Computed values

We ran LDA on NaNS3 (space group R-3c) (remark: doubtful: it includes the strain energy of another functional's geometry) and found that its formation energy from the elements is -0.10 eV atom⁻¹.